{"formula": "Σ11 (110) twist grain boundary in fcc Cu", "xc": "GGA-PBEsol", "remark": "not checked against measurements", "separation work [J/m2]": 3.01}
{"formula": "α-cristobalite SiO2(101) surface with a single-silanol density of 4.9 nm⁻²", "case": "reaction O-[C3H9Si]* + MoO2Cl2 → O-MoOCl2(O[C3H9Si])* at a full inhibitor layer of (dimethylamino)trimethylsilane (bound by SiMe3(NMe2) + H* → SiC3H9* + C2H7N; 2.5 per nm²), less one molecule per cell,, 1.63 nm² cell, gas at 10 Pa", "xc": "transition-state theory on rev-vdW-DF2//r2SCAN+rVV10", "remark": "not checked against measurements; the product can fall back, so it assumes a further step that takes 1 s; with estimated vibrations", "base-10 logarithm of the per-site net rate in s⁻¹ at 250 °C, assuming no competing reactions": -16.7, "base-10 logarithm of the per-site net rate in s⁻¹ at 400 °C, assuming no competing reactions": -13.2, "base-10 logarithm of the per-site net rate in s⁻¹ at 550 °C, assuming no competing reactions": -11.8}
{"formula": "gaseous PS", "case": "name: phosphorus monosulfide", "xc": "ωB97M-V//ωB97X-D3(BJ)", "ground state multiplicity M": 2}
{"formula": "SiClI2_ads → SiI2_ads + Cl_ads on silicon-terminated TiSi2(111) with the C54 structure", "xc": "r2SCAN+rVV10//rev-vdW-DF2", "remark": "not checked against measurements", "reaction energy with each species adsorbed separately [eV]": 0.04}
{"formula": "amorphous Y2Si2O7", "case": "reaction Si-O + H2O → Si-OH + H-O of one molecule with one Si-O bond, at one 1.64 Å bond picked as typical, with the attacked Si bonded to 4 O, and the leaving O to 1 Si and 2 Y at angles of 97° and 124° to the bond", "xc": "PBE0-D3(BJ) on r2SCAN+rVV10 geometries", "remark": "a learned potential made the glass", "calculated Eg(Γ) before the molecule arrives [eV]": 6.63, "calculated Γ–Γ gap of the periodic cell at the reactant-complex geometry [eV]": 6.59, "calculated Γ-point band gap of the product supercell [eV]": 6.70}
{"formula": "amorphous indium gallium oxide with an atomic In:Ga ratio of 3:1", "case": "O atom (bonded to 3 In; to 4 In without the defect; 3.55 Å from the defect) at interstitial H (charge -1; as a hydroxyl; nearest metals In at 2.6 Å, In at 2.7 Å, In at 2.8 Å, In at 2.9 Å and In at 3.1 Å)", "xc": "r2SCAN meta-GGA", "remark": "not checked against measurements; a learned potential made the glass; it may ionize in a larger cell; metals trap two of the electrons, and in HSE06 such forms are almost never as stable as charge +1; without the cell's charged background, about 0.2 eV higher per unit of positive charge; with the core hole its sign may differ", "initial-state ΔBE(O 1s) vs. the O mean in the defect-free film [eV]": -0.17, "change in the atom's initial-state O 1s binding energy on introducing the defect [eV]": -0.12}
{"formula": "glassy In2O3", "case": "reaction In-O + H2O → In-OH + H-O of one molecule with one In-O bond, at one 2.07 Å bond picked for a low transition state and for a low product, with the attacked In bonded to 5 O, and the leaving O to 3 In at angles of 90° and 143° to the bond", "xc": "PBE0-D3(BJ) on r2SCAN+rVV10 geometries", "remark": "a learned potential made the glass; the attacked bond doesn't fully break", "calculated Γ-point band gap of the product supercell [eV]": 2.79}
{"formula": "freestanding Hf0.5Zr0.5O2 membrane with (110) faces and 6 cation layers, derived from the tetragonal P42/nmc polymorph", "case": "indexed on a 3.6 × 3.6 × 5.2 Å cell, Hf and Zr in alternate planes, with 1 × (O replaced by NH) on each face per 26 Å² cell", "xc": "r2SCAN on r2SCAN+rVV10 geometries", "remark": "not checked against measurements; it may have no barrier to the lower form; only metastable", "surface energy (mean of both faces, relative to the crystal and free NH3 and H2O at 0 K) [J/m2]": 2.48, "ΔE vs. bulk m-phase (P21/c) and free NH3 and H2O at 0 K [meV per cation]": 789.9, "surface functionalization energy per O replaced by NH (from the bare film, reactant NH3, byproduct H2O, negative if downhill) [eV]": 0.912}
{"formula": "the gas-phase dissociative ionization e⁻ + Hmmp → mmp + H⁺ + 2 e⁻", "case": "parent molecule: 1-methoxy-2-methyl-2-propanol, mmp: 1-methoxy-2-methyl-2-propoxyl radical", "xc": "CCSD(T)//ωB97X-D3(BJ)", "minimum energy thermochemically required for the reaction at 0 K [eV]": 18.17}
{"formula": "amorphous InGaZnO_x (In/Ga/Zn molar ratio 3/1/1)", "case": "In atom (neighbours O at 2.06, 2.10, 2.11, 2.12 and 2.24 Å; nearest metal In at 3.19 Å; 2.28 Å from the defect) at an O vacancy (charge +1; the missing O was bonded to 4 In; nearest metals In at 2.2 Å, In at 2.2 Å, In at 2.3 Å, In at 2.3 Å and Ga at 3.8 Å)", "xc": "HSE06 on r2SCAN geometries", "remark": "not checked against measurements; a learned potential made the glass; it may ionize in a larger cell; this method's Ga and In couplings were 30 to 70% too small in two measured radicals; the isotropic part lacks core polarization; this form is never the stable one in HSE06", "A_iso(¹¹⁵In) [MHz]": 79.8, "weakest principal hyperfine coupling to the indium-115 nucleus [MHz]": 75.5, "¹¹⁵In A-tensor principal value (middle by absolute value) [MHz]": 76.5, "¹¹⁵In HFCC (largest-magnitude principal component) [MHz]": 87.4}
{"formula": "gas-phase reaction BH2(tBu) → BH3 + Me2C=CH2", "xc": "r2SCAN-D4//PBE0-D3(BJ)", "remark": "not checked against measurements", "298 K reaction enthalpy [kJ mol⁻¹]": 117.1}
{"formula": "underdense amorphous InGaZnO4 of density 5.53 g/cm³", "case": "Zn atom (neighbours O at 1.97, 1.98, 2.16 and 2.33 Å; H at 1.68 Å; nearest metal Zn at 2.85 Å; 1.68 Å from the defect) at interstitial H (charge -1; as H on metal; nearest metals Zn at 1.7 Å, Zn at 1.9 Å, Zn at 2.1 Å, Ga at 2.7 Å and Zn at 2.7 Å)", "xc": "r2SCAN ΔSCF", "remark": "not checked against measurements; a learned potential made the glass; usually not the lowest form at this charge; without the cell's charged background, about 0.2 eV higher per unit of positive charge", "ΔEB(Zn 2p) with respect to the pristine-film Zn average [eV]": -0.26}